DFT results

Crystal, Space group, Theory, Result
RbTlGe2Te3, P213, r2SCAN+rVV10, formation energy -0.3 eV/atom
cubic Ba2Ru2O7, "Fd-3m, no. 227", DFT-r2SCAN, volume 14 Å³/atom